TPSS predicts that Ga2Al3As5 [I-4m2] (at 6 GPa) has a hole mass (harmonic mean over directions) of 0.221 m_e.

LAK predicts that YScAlN3 [P3m1] has a formation energy of -1.59 eV per atom.